Calculated properties

When AgAuIn2N2I2 (space group C2) is calculated with DFT (r2SCAN) (remark: doubtful: it includes the strain energy of another functional's geometry), the AgInNI–AuInNI mixing energy (I212121 endmembers as reference) is -6.968 meV per atom.